Simulation summary

cubic diamond (carbon), (111) surface, slab thickness 16.4 Å, H-passivated by DFT (PBEsol) -> excess energy per unit surface area vs. the bulk and free H2 molecules -0.946 J/m²
GaIn2Sb2As(010) surface (Cm), 6.7 Å thin film by DFT (PBE) -> EA 4.4 eV
ZnHg3Se2Te2 (Pm) by DFT (PBEsol) -> mean interatomic distance between tellurium and its 4 nearest neighbouring atoms 2.759 Å
ordered MoS1.25Se0.75 (P3m1), neutral point defect Se_S (site 4 of 5), 36 atoms per supercell, pure elements as reference by SevenNet-0 (machine-learned potential) (remark: doubtful: it includes the strain energy of another functional's geometry) -> formation energy E_f 0.4 eV
NiMoSi(110) surface (F-43m), 7.9 Å thin film by DFT (PBE) -> average nearest-neighbor distance 2.385 Å, vertical distance between the film's topmost and bottommost nuclei 5.947 Å, shortest interatomic distance 2.332 Å
AlGaLu2O6 (C2/m) by SevenNet-0 (machine-learned potential) -> bulk modulus 165 GPa
WTiO5(100) surface (Pmn2_1), 9.5 Å thin film by r2SCAN meta-GGA -> EA 5.4 eV
Cd3SeTe2 (P3m1), (11-20) surface, 6.9 Å film by HSE06@PBE -> E_vac − E_VBM 5.9 eV
ordered Ge0.5Sn2.5N4 (Pm) by DFT (PBE) -> unit cell dimension a 8.701 Å, cell length b 3.409 Å, c 8.802 Å, volumetric mass density 5.686 g/cm3, average nearest-neighbor distance 1.998 Å, lattice parameter β (conventional cell) 119.5 °
BiAgAsI(11-20) surface (R3m), 8.3 Å thin film by PBE+D3(BJ) (remark: doubtful: the cells may differ in a second way, such as a distortion that only some of them made, so their differences needn't come from the stated change) -> EA 4.4 eV
Ge5Si2C(11-20) surface (P3m1), 7.5 Å thin film by DFT-LDA -> E_vac − E_VBM 4.8 eV
InGaAl2Sb4 (Amm2), Sn substituting for Ga, 1 in 4 by DFT (PBEsol) -> calculated electronic gap between occupied and empty levels 0.000 eV